| Crystal | Theory | Remark | Result |
|---|---|---|---|
| Sb monomer on bare AlN(10-10) | rev-vdW-DF2 | the same calculation in r2SCAN+rVV10 missed its lab check on barriers | lowest hopping diffusion barrier 0.585 eV |
| a single Zr adatom on Mo(211) | RPBE | the same calculation in r2SCAN+rVV10 missed its lab check on barriers | lowest hopping diffusion barrier 0.396 eV; activation energy for surface diffusion by hopping, second-lowest-barrier direction 2.297 eV; adatom–surface atom exchange barrier, Eex 1.370 eV |
| Mn/V(110) (single adatom) | r2SCAN+rVV10 | this method missed its lab check on barriers; functionals disagree on its spin; the slab's magnetism may be an artefact | lowest hopping diffusion barrier 0.157 eV |
| single Pt atom adsorbed on W(110) at a biaxial strain of −3% | r2SCAN+rVV10 | not checked against measurements | lowest hopping diffusion barrier 0.693 eV |
| a single Cl adatom on Zn(0001) | PBEsol | the same calculation in r2SCAN+rVV10 missed its lab check on barriers | lowest hopping diffusion barrier 0.063 eV |
| a single Re adatom on Hf(0001) | RPBE | the same calculation in r2SCAN+rVV10 missed its lab check on barriers; the slab's magnetism may be an artefact | lowest hopping diffusion barrier 0.202 eV |
| a single W adatom on Ta(110) with Pd in a quarter of its top layer | r2SCAN+rVV10 | not checked against measurements; the added element's arrangement is assumed | lowest hopping diffusion barrier 1.391 eV; adatom–surface atom exchange barrier, Eex 0.981 eV |
| Ta monomer on monolayer WSe2 | PBEsol | the same calculation in r2SCAN+rVV10 missed its lab check on barriers; a closer site of lower spin may have been missed; the adatom is metastable, as it's lower once it enters or rearranges the surface; it may sink or react before it hops | lowest hopping diffusion barrier 0.749 eV |
| adsorbed Pd monomer on ML 1T-PtS2 | r2SCAN+rVV10 | this method missed its lab check on barriers | lowest hopping diffusion barrier 0.055 eV |
| single Ti atom adsorbed on the Rh(111) surface at a biaxial tensile strain of 3% | RPBE | not checked against measurements | lowest hopping diffusion barrier 0.281 eV |
| a single Mn adatom on Ru(0001) under 1.5% of biaxial compression | r2SCAN+rVV10 | not checked against measurements | lowest hopping diffusion barrier 0.134 eV |
| one Ir adatom on a single-layer h-BN sheet | rev-vdW-DF2 | the same calculation in r2SCAN+rVV10 missed its lab check on barriers; functionals disagree on its spin | lowest hopping diffusion barrier 0.412 eV |